HfRh2 (Pnma) by r2SCAN → Hf-site V_zz 3.79 ×10²¹ V/m², asymmetry parameter η of the Hf EFG tensor 0.23, magnitude of the Hf quadrupole coupling constant 309 MHz, highest NQR transition frequency for Hf 65.8 MHz
Hf4SnAsN2 (P-6m2) by r2SCAN → Sn-site V_zz -22.7 ×10²¹ V/m², asymmetry parameter η of the Sn EFG tensor 0.00, As-site V_zz 1.55 ×10²¹ V/m², asymmetry parameter η of the As EFG tensor 0.00, magnitude of the As quadrupole coupling constant 11.6 MHz, highest NQR transition frequency for As 5.82 MHz
CaLaGa3S7 (P21, No. 4) by r2SCAN → Ca-site V_zz -2.39 ×10²¹ V/m², asymmetry parameter η of the Ca EFG tensor 0.23, magnitude of the Ca quadrupole coupling constant 2.36 MHz, highest NQR transition frequency for Ca 0.502 MHz, La-site V_zz -9.88 ×10²¹ V/m², asymmetry parameter η of the La EFG tensor 0.87
cadmium phosphorus triselenide (R-3, No. 148) by r²SCAN+rVV10 → Cd-site V_zz -1.68 ×10²¹ V/m², asymmetry parameter η of the Cd EFG tensor 0.00, P-site V_zz -0.135 ×10²¹ V/m², asymmetry parameter η of the P EFG tensor 0.00, Se-site V_zz 43.7 ×10²¹ V/m², asymmetry parameter η of the Se EFG tensor 0.15